Simulation summary

Crystal, Symmetry, Case, Method, Remark, Result
ZnTe(001)/Sr interface, -, -, r²SCAN with HSE06 band edges, this method failed a lab check: a barrier's change between two contacts on one III–V crystal; this method failed a lab check: a barrier's change between two nitrides or other such compounds on Si or Ge, ΦBn -0.03 eV; ΦBp 1.99 eV
Sc3Ir2Zn3, "P-62m, #189", recoil-free γ-ray resonance absorption by iridium-193, r2SCAN, -, quadrupolar splitting for Ir 3.37 mm/s; principal EFG component Vzz at the Ir site 21.8 ×10²¹ V/m²; asymmetry parameter of the electric field gradient at Ir 0.00
ScMgIr4, "F-43m, #216", -, r2SCAN, -, principal EFG component Vzz at the Ir site -20.7 ×10²¹ V/m²; asymmetry parameter of the electric field gradient at Ir 0.00; magnitude of the Ir quadrupole coupling constant 409 MHz; position of the highest-frequency peak in the iridium NQR spectrum 205 MHz
Al4SiO8, "C2/m, #12", "cobalt-on-aluminum substitution (CoAl), 4i site at (0.24, 0, 0.64), under the growth conditions most favorable for the defect", r²SCAN with HSE06 band edges, -, midgap formation energy 0.41 eV
CuAuGa2Te4, "I-4, #82", -, r²SCAN+rVV10, -, magnitude of the Au quadrupole coupling constant 10.3 MHz; position of the highest-frequency peak in the gold NQR spectrum 5.13 MHz
Bi4GeSe7, "P-3m1, #164", hole carriers, r²SCAN+SOC, "The undoped crystal's own electrons and holes change the coefficient by 10 μV/K or more up to 10¹⁸ per cm³ at 300 K, up to 10¹⁹ at 600 K and up to 10²⁰ at 900 K, and the second set's often at heavier doping and lower temperature too. Those values, of which some even have their sign reversed, hang on the gap, and on giving electrons and holes the same relaxation time. r2SCAN usually makes a gap too narrow. HSE06 gives these bands a gap of 0.23 eV", "Seebeck coefficient (1e+18 cm⁻³ doping, 600 K) -11 μV K⁻¹"
CaCuAuSi2, I-4m2, -, r2SCAN, -, asymmetry parameter of the electric field gradient at Si 0.76
Be2GeSiAs4, "I-4, #82", "beryllium vacancy (VBe), 2a (0, 0, 0)", DD-RSH-CAM, -, E(-/2-) - E_VBM 0.73 eV; E_CBM - E(-/2-) 0.56 eV
Cs3VO(CO3)(O2)2, "Cm, #8", at 300 kelvin, r2SCAN, -, κL at 100 nm grain size 0.49 W/mK; anharmonic phonon line width in % of frequency (heat-capacity-weighted average) 5.3
Ni7Sn, "P-6m2, #187", -, r²SCAN+SOC, -, magnetic anisotropy constant K 0.54 MJ/m³; magnetocrystalline energy 0.045 meV per magnetic atom; anisotropy field Ba 2.9 T; dimensionless magnetic hardness (κ) 1.75; BH_max limit 44 kJ/m³
KTb2CuS4, Cmcm, -, GW (G0W0@r²SCAN), 4f levels left out, theoretical band gap 2.3 eV
Ba2Ni2Zn, "C2/m, #12", -, r²SCAN+rVV10, -, net magnetization 0.0 Bohr magnetons per atom
Sc6VBi2, "P-62m, #189", -, r2SCAN, -, TC 404 K; mean-field estimate of the ordering temperature 584 K; Weiss temperature θW 584 K; magnon band width 245 meV
Pd2PtAgAu4, "P4/mmm, #123", -, r2SCAN, -, magnitude of the Au quadrupole coupling constant 54.4 MHz; position of the highest-frequency peak in the gold NQR spectrum 30.3 MHz
Ta4FePt, "P4/mcc, #124", -, r²SCAN+SOC, -, μ_orb of Fe (spins ∥ c) 0.055 μB; μ_orb of Pt (spins ∥ c) 0.012 μB
LaIrIn4, "Cmcm, #63", recoil-free γ-ray resonance absorption by iridium-193, r2SCAN, -, quadrupolar splitting for Ir 1.20 mm/s; principal EFG component Vzz at the Ir site 7.49 ×10²¹ V/m²; asymmetry parameter of the electric field gradient at Ir 0.51
Sc2Rh4Ir2B, "I4/mmm, #139", recoil-free γ-ray resonance absorption by iridium-193, r2SCAN, -, quadrupolar splitting for Ir -2.47 mm/s; principal EFG component Vzz at the Ir site -16.0 ×10²¹ V/m²; asymmetry parameter of the electric field gradient at Ir 0.00
Mn(SO4)2, "C2/m, #12", at 300 kelvin, r²SCAN+U+rVV10, -, median mean free path of heat carriers 14 nm; v_median of heat-carrying phonons 3.7 km/s; median relaxation time of heat-carrying phonons 3.3 ps
LaAu2Bi, P63/mmc, -, r²SCAN+rVV10, -, principal EFG component Vzz at the Au site -9.22 ×10²¹ V/m²; asymmetry parameter of the electric field gradient at Au 0.00
CoPO4, "Pna2_1, #33", -, r²SCAN+U, -, u_rms(O) along a at 298 K 0.154 Å; rms vibrational amplitude of O in the b direction at 298 K 0.151 Å; O c-axis RMS displacement at 298 K 0.145 Å
K2CeBiTe4, "P2/m, #10", -, r²SCAN+rVV10, -, mean Bader atomic volume of potassium 22.6 Å3; mean Bader atomic volume of cerium 23.0 Å3; mean Bader atomic volume of bismuth 26.9 Å3; mean Bader atomic volume of tellurium 50.4 Å3
RbAg2ThCl8, "P-1, #2", -, r²SCAN+rVV10 shifted to the HSE06 gap, -, zero-frequency electronic refractive index 3.60
Pd2NiGa, "Fmmm, #69", -, r²SCAN+SOC, -, μ_orb of Ni (spins ∥ c) 0.070 μB
Rb2Hg3UBr6, C2/m, -, r²SCAN+rVV10, -, hole mass 6° off [10−1] 2.2 mₑ; hole mass 15° off [101] 3.5 mₑ; mh* (∥ b) 7.4 mₑ
LuPt2B, "P6_222, #180", -, r2SCAN, -, asymmetry parameter of the electric field gradient at B 0.16
KBe2B3O7, C2/c, at 300 K, r2SCAN, -, median group velocity vg of the heat carriers in the direction of maximum thermal conductivity 2.4 km/s; median relaxation time of heat-carrying phonons along the highest-κ direction 4.3 ps
BaSr2Mg2, Cmcm, -, r2SCAN, -, Ba 5d partial density of states at the Fermi level per eV per Ba atom 0.74; Sr 4d partial density of states at the Fermi level per eV per Sr atom 0.67
LiUPuSe4, "Imma, #74", -, r²SCAN+rVV10, -, principal EFG component Vzz at the Li site 0.01 ×10²¹ V/m²
La3Au2, "I4/mmm, #139", -, r2SCAN, -, principal EFG component Vzz at the Au site -5.09 ×10²¹ V/m²; asymmetry parameter of the electric field gradient at Au 0.00; magnitude of the Au quadrupole coupling constant 67.3 MHz; position of the highest-frequency peak in the gold NQR spectrum 33.7 MHz
Co3Ir, "Pmm2, #25", -, r²SCAN+SOC, -, orbital magnetic moment of iridium with spins along the b axis 0.048 μB; μ_orb of Ir (spins ∥ c) 0.062 μB
YIr2In7, "I4/mmm, #139", -, r2SCAN, -, principal EFG component Vzz at the Ir site -4.22 ×10²¹ V/m²; asymmetry parameter of the electric field gradient at Ir 0.00; magnitude of the Ir quadrupole coupling constant 83.3 MHz; position of the highest-frequency peak in the iridium NQR spectrum 41.7 MHz
AuSbO3, "C2/m, #12", "iron-on-antimony substitution (FeSb), μi fixed by the host's decomposition phases", r²SCAN with HSE06 band edges, "The perfect crystal gains by a distortion that a defect or a carrier set off in another calculation, so it is probably unstable at 0 K, and these numbers are for the undistorted form", midgap formation energy 0.82 eV